compound & case & theory & O-O distance in the transition state (breaking bond) [Å] & magnitude of the transition state's imaginary frequency (rigid slab) [cm-1] & net Bader charge on the adsorbate in the transition state [e] & zero-point correction to the forward barrier [eV] \\
\hline
O–O bond cleavage (O$_2$* → 2 O*) on Ir(211) at a Cp precoverage of 1.6 per nm² & supercell area of 1.82 nm² & rev-vdW-DF2 & 1.52 & 262 & -0.83 & -0.02 \\